Simulation summary

formula; space group; system; method; remark; result
β-Ga2O3; -; Rh-for-Ga substitution, octahedral Ga site, neutral, 1e20 defects/cm³; PBEsol (partly with r2SCAN force constants) + T-matrix and Boltzmann transport; "the same calculation in r2SCAN missed its lab check; the longest shear waves are probably too slow"; mean phonon-defect scattering rate at 1 THz (mass perturbation only) 0.022 ns⁻¹
GaInZnO4; R3m; S-for-O substitution, ordered model, (1 Ga + 3 Zn)-coordinated O site, neutral, 1e20 defects/cm³; r2SCAN + T-matrix and Boltzmann transport; "this method missed its lab check; the real, disordered material conducts heat much less well"; mean phonon-defect scattering rate at 1.5 THz (mass perturbation only) 0.029 ns⁻¹